Relaxed structures from a DFT study of interstitial H near the interface of Al2O3 on Ge(001)

They can include metastable forms and reference structures, such as a clean host or a free molecule. Learned potentials proposed many of the starting structures, and made any amorphous part.

A periodic cell (Al52Ge96H5O90, charge -1), relaxed in r2SCAN:
243
Lattice="11.3521 0 0 0 11.3521 0 0.9681 0.4424 29.8057" pbc="T T T"
O 8.569 8.77 0.158
Ge 5.018 10.57 0.425
Ge 2.075 1.96 0.529
Ge 4.385 4.228 0.526
Ge 7.49 1.423 0.696
Ge 10.615 4.886 0.729
Ge 1.102 6.542 0.806
Ge 7.511 7.468 0.838
Ge 9.91 9.722 0.912
Ge 3.369 0.325 1.903
Ge 5.986 2.936 1.933
Ge 0.316 3.045 1.925
Ge 3.081 5.746 1.988
Ge 5.843 8.793 1.964
Ge 8.872 5.861 2.106
Ge 0.28 8.481 2.078
Ge 8.796 0.083 2.208
Ge 1.78 10.131 3.232
Ge 4.484 7.267 3.341
Ge 10.3 1.575 3.402
Ge 7.357 4.419 3.373
Ge 4.651 1.597 3.514
Ge 1.766 4.312 3.486
Ge 7.341 10.009 3.535
Ge 10.215 7.24 3.622
Ge 0.379 0.146 4.783
Ge 8.815 2.993 4.794
Ge 5.951 5.865 4.784
Ge 3.105 8.697 4.775
Ge 6.001 0.135 4.919
Ge 3.177 2.951 4.916
Ge 0.327 5.757 4.886
Ge 8.786 8.658 4.966
Ge 1.715 7.257 6.246
Ge 1.747 1.529 6.297
Ge 7.432 1.576 6.28
Ge 4.574 4.439 6.26
Ge 10.228 4.375 6.269
Ge 7.361 7.214 6.306
Ge 4.536 10.063 6.255
Ge 10.263 10.118 6.253
Ge 8.855 0.168 7.696
Ge 0.293 2.963 7.679
Ge 5.99 3.003 7.673
Ge 3.145 5.846 7.67
Ge 8.817 5.798 7.684
Ge 0.286 8.659 7.671
Ge 5.952 8.664 7.687
Ge 3.155 11.465 7.703
Ge 4.575 1.561 9.102
Ge 10.251 1.574 9.13
Ge 1.716 4.408 9.088
Ge 7.419 4.389 9.102
Ge 10.217 7.235 9.112
Ge 4.547 7.252 9.1
Ge 1.711 10.064 9.084
Ge 7.398 10.086 9.092
Ge 6.019 0.174 10.539
Ge 3.103 2.948 10.508
Ge 8.816 2.978 10.537
Ge 5.998 5.834 10.464
Ge 11.657 5.823 10.536
Ge 3.106 8.652 10.495
Ge 8.793 8.658 10.531
Ge 11.685 11.5 10.5
Ge 4.57 4.404 11.817
Ge 4.517 10.091 11.864
Ge 10.238 10.125 11.883
Ge 1.697 1.532 12.001
Ge 7.446 1.575 12.011
Ge 10.261 4.36 11.952
Ge 7.356 7.223 11.953
Ge 1.704 7.281 11.966
Ge 3.179 5.788 13.245
Ge 5.941 3.051 13.303
Ge 8.835 5.794 13.325
Ge 5.87 8.679 13.295
Ge 11.63 8.775 13.347
Ge 3.149 11.442 13.388
Ge 8.963 11.532 13.409
Ge 11.564 2.874 13.455
Ge 1.813 4.325 14.634
Ge 7.359 10.108 14.579
Ge 4.657 1.502 14.722
Ge 4.465 7.223 14.746
Ge 10.199 7.322 14.686
Ge 7.452 4.338 14.769
Ge 1.643 10.169 14.912
Ge 10.126 1.65 15.151
Ge 11.765 5.885 15.826
Ge 6.456 0.497 15.973
Ge 6.252 6.074 15.969
Ge 8.555 8.605 16.011
Ge 3.122 2.807 16.1
Ge 2.762 8.366 16.151
Ge 7.912 2.492 16.377
Ge 0.57 0.458 16.561
O 7.456 7.264 16.619
O 1.489 7.066 16.819
H 11.035 5.18 16.979
O 1.776 1.927 17.076
O 9.079 9.574 17.34
O 6.376 3.149 17.368
H 5.955 11.534 17.371
O 3.555 9.114 17.477
O 3.603 3.558 17.636
O 5.782 5.864 17.704
O 8.694 2.32 18.052
O 11.723 11.006 18.072
O 6.436 9.159 18.158
Al 5.248 4.244 18.4
Al 6.597 7.37 18.525
Al 1.834 3.154 18.567
Al 1.009 6.756 18.595
Al 4.762 9.165 18.695
O 1.708 5.083 18.769
Al 7.035 2.402 18.977
O 11.398 3.057 18.965
Al 8.373 9.38 18.964
O 5.775 1.249 19.184
O 1.269 8.333 19.187
O 10.761 6.201 19.296
O 8.178 7.589 19.256
Al 11.703 9.79 19.382
Al 9.857 2.207 19.529
O 5.07 7.675 19.594
O 6.588 3.943 19.724
O 4.366 4.797 19.832
O 10.073 9.167 19.813
O 4.436 10.392 19.922
Al 11.166 4.573 20.019
O 7.694 10.637 20.034
O 2.504 2.996 20.204
Al 6.01 11.28 20.212
O 8.088 1.868 20.341
Al 2.699 4.925 20.319
Al 9.784 7.43 20.312
O 10.253 0.689 20.538
O 9.739 3.728 20.661
O 1.342 10.708 20.694
O 2.894 6.587 21.044
Al 3.079 10.481 21.088
Al 5.618 4.42 21.151
O 1.051 4.915 21.241
Al 4.486 7.483 21.275
Al 8.528 11.643 21.35
Al 8.392 3.095 21.602
Al 11.6 0.452 21.66
O 8.668 7.035 21.66
O 5.612 6.111 21.763
O 11.045 7.234 21.762
Al 2.721 2.395 21.869
Al 1.319 6.56 21.924
O 3.436 0.656 22.008
O 3.475 8.992 21.997
O 6.245 11.525 21.982
O 4.56 3.278 22.051
O 6.184 8.494 22.16
O 0.958 1.905 22.322
O 7.234 4.173 22.325
Al 7.044 6.97 22.343
O 8.827 1.656 22.565
O 8.466 10.326 22.666
Al 4.89 0.607 23.061
Al 9.782 6.96 23.098
Al 6.725 9.862 23.134
O 11.227 10.905 23.156
O 2.588 3.24 23.498
O 1.76 6.576 23.546
Al 4.316 3.469 23.811
O 7.974 6.351 23.82
Al 3.753 9.109 23.764
O 5.065 10.38 23.86
Al 9.725 10.197 23.959
Al 0.904 2.708 24.064
Al 7.164 4.555 24.098
O 10.016 8.419 24.122
O 4.831 1.827 24.32
Al 8.887 1.81 24.282
O 10.434 5.723 24.264
H 6.092 7.04 24.33
O 10.292 2.889 24.448
O 5.357 4.76 24.506
O 7.401 2.739 24.576
O 4.011 7.707 24.641
O 2.529 10.089 24.641
Al 0.983 10.936 24.574
Al 0.806 5.893 24.722
O 7.142 9.15 24.833
O 9.017 11.545 24.993
O 1.281 1.248 25.072
O 0.914 4.209 25.211
Al 7.515 7.392 25.29
Al 9.923 4.397 25.421
Al 4.946 6.465 25.389
O 11.184 10.041 25.586
O 8.13 4.693 25.716
Al 10.692 8.207 25.882
Al 5.154 1.454 26.065
O 12.048 6.98 26.121
O 6.561 11.715 26.192
Al 7.291 3.215 26.338
O 8.988 7.61 26.319
Al 6.405 9.95 26.286
Al 3.221 10.126 26.359
O 3.704 0.561 26.467
O 6.349 6.937 26.602
O 2.781 3.07 26.69
O 3.819 5.883 26.708
Al 8.387 11.658 26.733
Al 2.106 1.428 26.761
O 5.644 2.961 26.837
O 8.496 2.127 26.95
Al 0.925 3.832 26.979
O 4.862 9.599 27.001
O 10.455 4.042 27.07
O 2.703 8.556 27.06
Al 2.195 6.834 27.241
O 1.664 10.974 27.235
O 7.896 9.95 27.34
Al 11.238 10.517 27.438
O 11.943 2.166 27.527
Al 3.502 4.354 27.583
O 10.659 8.851 27.635
O 9.986 11.724 27.575
Al 10.143 2.256 27.773
Al 8.93 8.592 27.833
O 1.804 5.09 27.86
Al 6.392 6.854 28.363
Al 3.898 8.635 28.475
O 8.038 7.459 28.928
H 5.529 10.566 28.868
O 2.607 1.341 29.028
O 6.256 5.216 28.962
O 2.636 7.264 28.988
Al 2.122 11.023 28.995
H 10.993 5.038 29.168
O 5.28 7.856 29.174
O 11.762 10.754 29.307
O 3.971 3.766 29.382
O 9.628 2.585 29.451
O 3.28 9.919 29.521
O 7.325 0.744 29.695

A periodic cell (Al52Ge96H5O90, charge -1), relaxed in r2SCAN:
243
Lattice="11.3521 0 0 0 11.3521 0 0.9681 0.4424 29.8057" pbc="T T T"
O 8.517 8.75 0.092
Ge 5.006 10.57 0.414
Ge 4.408 4.237 0.496
Ge 2.069 1.959 0.554
Ge 7.487 1.418 0.685
Ge 10.591 4.876 0.732
Ge 1.067 6.545 0.826
Ge 7.444 7.44 0.792
Ge 9.875 9.701 0.869
Ge 3.362 0.318 1.907
Ge 5.983 2.934 1.92
Ge 0.3 3.042 1.93
Ge 3.078 5.744 1.958
Ge 5.823 8.791 1.959
Ge 8.837 5.861 2.087
Ge 0.235 8.476 2.083
Ge 8.78 0.063 2.19
Ge 1.757 10.126 3.225
Ge 4.466 7.26 3.333
Ge 10.285 1.558 3.391
Ge 7.343 4.414 3.369
Ge 4.646 1.597 3.509
Ge 1.761 4.316 3.473
Ge 7.329 9.999 3.529
Ge 10.177 7.232 3.621
Ge 0.366 0.141 4.781
Ge 8.804 2.982 4.784
Ge 5.936 5.859 4.78
Ge 3.086 8.689 4.766
Ge 5.991 0.131 4.912
Ge 3.166 2.95 4.907
Ge 0.313 5.755 4.873
Ge 8.765 8.652 4.971
Ge 1.699 7.251 6.241
Ge 4.523 10.058 6.246
Ge 1.738 1.526 6.291
Ge 7.423 1.57 6.276
Ge 4.563 4.434 6.257
Ge 10.22 4.365 6.259
Ge 7.345 7.205 6.307
Ge 10.253 10.111 6.251
Ge 8.847 0.163 7.694
Ge 0.286 2.958 7.675
Ge 5.982 2.998 7.67
Ge 3.133 5.84 7.666
Ge 8.809 5.789 7.678
Ge 0.277 8.654 7.669
Ge 5.939 8.66 7.684
Ge 3.147 11.461 7.698
Ge 4.569 1.555 9.1
Ge 10.245 1.569 9.128
Ge 1.709 4.402 9.086
Ge 7.413 4.381 9.101
Ge 4.537 7.246 9.098
Ge 10.211 7.226 9.11
Ge 1.704 10.059 9.082
Ge 7.391 10.08 9.089
Ge 6.015 0.169 10.538
Ge 3.098 2.942 10.507
Ge 8.811 2.971 10.537
Ge 5.993 5.83 10.463
Ge 11.654 5.817 10.536
Ge 3.101 8.647 10.496
Ge 8.788 8.652 10.527
Ge 11.68 11.495 10.499
Ge 4.567 4.399 11.817
Ge 4.515 10.085 11.864
Ge 10.232 10.118 11.882
Ge 1.694 1.525 12.001
Ge 7.443 1.569 12.014
Ge 10.258 4.353 11.95
Ge 7.354 7.219 11.953
Ge 1.704 7.275 11.968
Ge 5.939 3.047 13.306
Ge 3.182 5.784 13.252
Ge 8.835 5.789 13.324
Ge 5.869 8.675 13.297
Ge 11.629 8.77 13.346
Ge 3.149 11.437 13.389
Ge 8.959 11.524 13.414
Ge 11.561 2.868 13.454
Ge 1.812 4.316 14.634
Ge 7.356 10.101 14.59
Ge 4.658 1.498 14.726
Ge 10.201 7.316 14.686
Ge 7.454 4.333 14.77
Ge 4.476 7.217 14.754
Ge 1.645 10.16 14.911
Ge 10.13 1.64 15.154
Ge 11.771 5.88 15.826
Ge 6.457 0.498 15.982
Ge 6.268 6.07 15.983
Ge 8.557 8.592 16.017
Ge 3.117 2.797 16.104
Ge 2.773 8.364 16.156
Ge 7.92 2.492 16.382
Ge 0.582 0.451 16.561
O 7.481 7.245 16.647
O 1.505 7.049 16.822
H 11.047 5.179 16.988
O 1.783 1.913 17.084
O 6.386 3.156 17.372
O 9.081 9.544 17.355
H 5.954 11.541 17.381
O 3.577 9.144 17.461
O 3.594 3.556 17.641
O 5.786 5.864 17.711
O 8.706 2.333 18.052
O 11.737 10.981 18.061
O 6.461 9.155 18.163
Al 5.252 4.242 18.406
Al 1.855 3.16 18.586
Al 1.003 6.74 18.593
Al 6.584 7.363 18.553
Al 4.777 9.194 18.689
O 1.701 5.082 18.831
Al 7.048 2.418 18.986
O 11.42 3.056 18.968
Al 8.345 9.382 18.972
O 5.781 1.273 19.195
O 1.28 8.313 19.18
O 10.75 6.193 19.299
O 8.14 7.588 19.355
Al 11.71 9.77 19.372
Al 9.879 2.211 19.53
O 5.055 7.699 19.579
O 6.579 3.943 19.739
O 4.367 4.811 19.812
O 10.063 9.168 19.791
O 4.449 10.413 19.921
Al 11.216 4.578 20.037
O 7.68 10.649 20.043
O 2.494 3.008 20.232
Al 6.005 11.314 20.239
O 8.11 1.883 20.339
Al 9.79 7.436 20.302
Al 2.733 4.916 20.388
O 10.251 0.656 20.508
O 9.785 3.723 20.673
O 1.362 10.68 20.683
O 2.975 6.585 21.111
Al 3.103 10.497 21.103
Al 5.609 4.449 21.165
O 1.063 4.995 21.296
Al 4.546 7.518 21.287
Al 8.54 11.65 21.337
Al 11.592 0.4 21.631
Al 8.429 3.101 21.609
O 5.69 6.152 21.685
O 11.147 7.4 21.651
O 8.786 6.978 21.774
Al 2.686 2.395 21.899
Al 1.388 6.676 21.899
O 3.453 0.681 22.011
O 3.523 9.011 22.006
O 6.245 11.571 22.004
O 4.425 3.504 22.122
O 6.238 8.531 22.112
O 0.9 1.863 22.272
O 7.283 4.19 22.318
Al 7.1 7.003 22.285
O 8.859 1.643 22.553
O 8.479 10.33 22.663
Al 10.055 7.083 23.034
Al 4.891 0.679 23.105
Al 6.735 9.889 23.126
O 11.255 10.844 23.137
O 2.469 3.137 23.509
O 1.594 6.91 23.562
Al 3.856 9.064 23.768
Al 4.123 3.718 23.921
O 7.507 6.444 23.918
O 5.093 10.418 23.874
Al 0.834 2.632 24.032
Al 9.739 10.212 23.955
Al 7.219 4.57 24.085
O 10.441 5.763 24.187
O 10.011 8.437 24.155
Al 8.889 1.795 24.27
O 4.776 1.951 24.309
O 10.315 2.846 24.418
O 4.462 7.604 24.392
Al 1.032 10.863 24.542
O 7.425 2.717 24.564
O 5.533 4.732 24.585
H 3.321 5.152 24.579
O 2.585 10.002 24.644
Al 0.859 5.916 24.695
O 7.12 9.12 24.83
O 1.274 1.181 25.048
O 9.035 11.534 24.992
O 12.167 4.226 25.203
Al 10.033 4.383 25.383
Al 4.753 6.195 25.355
Al 7.597 7.444 25.365
O 8.253 4.676 25.646
O 11.23 10.022 25.59
Al 10.728 8.212 25.922
Al 5.165 1.51 26.018
O 12.043 6.94 26.15
O 6.563 11.733 26.15
Al 7.324 3.239 26.303
Al 6.4 9.976 26.262
O 3.72 0.581 26.433
O 6.313 6.861 26.448
O 9.032 7.632 26.377
Al 3.242 10.14 26.367
Al 2.113 1.421 26.71
O 2.764 3.084 26.678
Al 8.384 11.669 26.726
O 8.502 2.126 26.948
O 5.687 2.971 26.852
O 3.85 5.913 26.897
Al 0.924 3.817 26.977
O 2.757 8.501 26.979
O 4.872 9.614 26.992
O 10.463 4.017 27.078
O 1.701 10.959 27.238
Al 2.162 6.815 27.297
O 7.895 9.961 27.322
Al 11.265 10.537 27.425
O 11.95 2.133 27.491
Al 3.476 4.334 27.64
O 9.987 11.714 27.569
O 10.699 8.872 27.655
Al 10.146 2.25 27.764
O 1.781 5.066 27.896
Al 8.96 8.646 27.897
Al 6.348 6.811 28.234
Al 3.887 8.615 28.44
O 6.277 5.195 28.921
O 7.982 7.461 28.876
H 5.532 10.552 28.857
O 2.606 1.35 29.048
O 2.517 7.349 28.999
Al 2.135 11.033 29.001
O 5.245 7.785 29.097
H 10.977 5.03 29.168
O 11.77 10.766 29.305
O 3.968 3.759 29.4
O 9.645 2.564 29.452
O 3.3 9.918 29.48
O 7.321 0.737 29.69

A periodic cell (Al52Ge96H5O90, charge -1), relaxed in r2SCAN:
243
Lattice="11.3521 0 0 0 11.3521 0 0.9681 0.4424 29.8057" pbc="T T T"
O 8.562 8.75 0.093
Ge 5.044 10.594 0.436
Ge 2.087 1.976 0.545
Ge 4.42 4.245 0.491
Ge 7.513 1.446 0.693
Ge 10.622 4.893 0.745
Ge 1.103 6.554 0.815
Ge 7.488 7.458 0.829
Ge 9.909 9.718 0.883
Ge 3.385 0.339 1.914
Ge 6.004 2.952 1.93
Ge 0.329 3.057 1.941
Ge 3.105 5.758 1.966
Ge 5.862 8.816 1.983
Ge 8.875 5.872 2.113
Ge 0.274 8.488 2.083
Ge 8.807 0.082 2.194
Ge 1.785 10.139 3.237
Ge 4.497 7.274 3.345
Ge 10.313 1.572 3.403
Ge 7.368 4.428 3.385
Ge 4.669 1.614 3.521
Ge 1.792 4.33 3.485
Ge 7.365 10.021 3.549
Ge 10.22 7.249 3.636
Ge 0.391 0.154 4.795
Ge 8.83 2.993 4.801
Ge 5.963 5.874 4.797
Ge 3.115 8.701 4.782
Ge 6.016 0.147 4.929
Ge 3.193 2.966 4.926
Ge 0.346 5.767 4.894
Ge 8.8 8.668 4.987
Ge 1.762 1.539 6.307
Ge 7.449 1.582 6.297
Ge 4.591 4.448 6.278
Ge 10.246 4.378 6.277
Ge 7.372 7.221 6.322
Ge 1.733 7.262 6.265
Ge 4.55 10.07 6.265
Ge 10.28 10.127 6.273
Ge 3.17 0.122 7.715
Ge 8.868 0.174 7.721
Ge 0.309 2.969 7.697
Ge 6.008 3.01 7.691
Ge 8.834 5.803 7.695
Ge 3.166 5.851 7.697
Ge 0.306 8.668 7.689
Ge 5.963 8.67 7.707
Ge 4.59 1.568 9.118
Ge 1.733 4.411 9.111
Ge 7.438 4.395 9.121
Ge 10.235 7.243 9.125
Ge 4.57 7.257 9.136
Ge 1.733 10.069 9.105
Ge 7.409 10.088 9.12
Ge 10.269 1.579 9.156
Ge 3.121 2.949 10.534
Ge 6.029 5.837 10.504
Ge 3.123 8.658 10.529
Ge 0.353 11.498 10.525
Ge 6.022 0.177 10.563
Ge 8.834 2.989 10.561
Ge 11.676 5.839 10.55
Ge 8.811 8.658 10.555
Ge 4.582 4.412 11.847
Ge 4.529 10.093 11.909
Ge 10.258 10.119 11.912
Ge 1.72 1.523 12.031
Ge 7.455 1.579 12.023
Ge 10.288 4.378 11.966
Ge 7.399 7.221 12.003
Ge 1.718 7.286 12.001
Ge 5.948 3.044 13.324
Ge 3.201 5.806 13.284
Ge 5.895 8.676 13.326
Ge 8.899 5.801 13.392
Ge 11.636 8.767 13.398
Ge 8.98 11.548 13.415
Ge 11.593 2.897 13.451
Ge 3.138 11.416 13.453
Ge 7.405 10.1 14.593
Ge 4.67 1.485 14.748
Ge 1.83 4.334 14.659
Ge 7.459 4.348 14.781
Ge 4.442 7.282 14.789
Ge 10.283 7.301 14.807
Ge 1.605 10.149 15.005
Ge 10.116 1.72 15.11
Ge 6.464 0.463 15.988
Ge 0.518 5.864 15.98
Ge 6.238 6.085 15.951
Ge 3.134 2.803 16.111
Ge 8.592 8.606 16.056
Ge 2.734 8.365 16.285
Ge 7.851 2.495 16.388
Ge 11.841 0.537 16.532
O 7.414 7.303 16.649
H 11.064 5.13 17.049
O 1.759 6.866 16.959
O 1.773 1.915 17.054
O 6.315 3.103 17.368
O 9.047 9.565 17.408
H 5.994 11.541 17.412
O 3.67 9.198 17.461
O 3.586 3.53 17.672
O 5.822 5.805 17.683
O 8.627 2.29 18.053
O 11.425 11.3 18.092
O 6.48 9.186 18.292
Al 5.179 4.239 18.378
Al 6.625 7.356 18.483
Al 1.77 3.061 18.575
O 1.048 8.618 18.661
O 1.527 4.882 18.828
Al 1.193 6.899 18.811
Al 4.78 9.173 18.765
Al 6.967 2.345 18.981
O 11.357 2.931 18.964
Al 8.302 9.392 19.032
O 5.751 1.15 19.182
O 8.151 7.557 19.349
Al 11.534 9.957 19.274
O 10.844 6.297 19.354
O 5.023 7.569 19.425
Al 9.818 2.172 19.504
O 6.401 3.864 19.708
O 4.224 4.981 19.775
Al 11.202 4.585 19.915
O 9.993 9.22 19.864
O 4.424 10.334 20.03
O 7.686 10.672 20.101
O 2.501 2.927 20.23
O 2.367 6.854 20.263
Al 9.786 7.464 20.309
Al 5.989 11.236 20.286
O 8.049 1.919 20.369
Al 2.537 4.775 20.392
O 10.192 0.689 20.573
O 9.732 3.773 20.578
Al 4.231 6.605 20.644
O 1.284 10.772 20.603
Al 2.988 10.44 21.12
Al 5.713 4.331 21.244
O 0.954 4.936 21.314
Al 8.489 0.338 21.396
O 5.725 6.089 21.542
Al 11.571 0.447 21.643
Al 8.472 3.132 21.603
O 11.149 7.464 21.701
H 3.331 5.552 21.834
Al 1.356 6.653 21.807
O 8.771 6.94 21.79
Al 2.697 2.319 21.89
O 3.412 0.634 22.038
O 6.283 11.607 22.026
O 4.617 3.213 22.06
O 6.429 8.635 22.114
O 3.143 9.027 22.093
Al 7.039 7.06 22.221
O 0.928 1.899 22.325
O 7.272 4.173 22.332
O 8.869 1.716 22.585
O 8.517 10.425 22.751
Al 10.025 7.132 23.024
Al 4.885 0.592 23.071
Al 6.794 9.905 23.182
O 11.289 10.894 23.159
O 2.583 3.22 23.482
O 1.735 6.698 23.469
Al 3.81 9.033 23.69
Al 4.299 3.445 23.797
O 7.356 6.456 23.917
O 5.094 10.364 23.852
Al 0.892 2.702 24.039
Al 9.788 10.28 24.005
Al 7.122 4.606 24.094
O 10.4 5.815 24.21
O 9.995 8.47 24.176
O 4.828 1.824 24.335
Al 8.884 1.857 24.297
O 10.308 2.922 24.449
O 5.308 4.772 24.498
O 4.427 7.639 24.461
Al 1.078 10.908 24.546
O 7.389 2.778 24.592
Al 0.818 5.946 24.647
O 2.602 10.023 24.685
O 7.152 9.146 24.9
O 1.323 1.239 25.048
O 9.054 11.608 25.039
O 0.902 4.267 25.16
Al 9.96 4.445 25.387
Al 4.92 6.348 25.429
Al 7.649 7.472 25.354
O 11.221 10.081 25.58
O 8.174 4.742 25.665
Al 10.738 8.255 25.918
Al 5.185 1.486 26.07
O 12.07 6.996 26.086
O 6.591 0.395 26.221
Al 7.32 3.268 26.34
Al 6.439 9.986 26.326
O 9.059 7.636 26.403
Al 3.277 10.14 26.361
O 3.741 0.585 26.489
O 6.366 6.871 26.476
Al 2.13 1.441 26.735
O 2.783 3.097 26.651
O 3.804 5.876 26.726
O 5.666 3.008 26.83
Al 8.411 11.704 26.765
Al 0.936 3.858 26.936
O 8.514 2.177 26.966
O 10.475 4.083 27.045
O 2.78 8.518 26.996
O 4.902 9.619 27.026
O 1.705 10.984 27.239
Al 2.178 6.838 27.256
O 7.942 9.981 27.369
Al 11.279 10.578 27.432
O 11.958 2.189 27.484
O 10.008 0.411 27.601
Al 3.493 4.344 27.606
O 10.735 8.903 27.647
Al 10.165 2.3 27.774
O 1.8 5.096 27.86
Al 9.005 8.661 27.933
Al 6.417 6.826 28.279
Al 3.911 8.627 28.453
O 6.282 5.193 28.896
O 8.029 7.462 28.905
H 5.556 10.561 28.888
O 2.615 1.368 29.035
O 2.58 7.316 28.981
Al 2.155 11.044 28.999
O 5.275 7.787 29.091
H 11.013 5.055 29.177
O 11.791 10.788 29.313
O 3.98 3.781 29.376
O 9.655 2.621 29.454
O 3.31 9.922 29.491
O 7.347 0.768 29.685
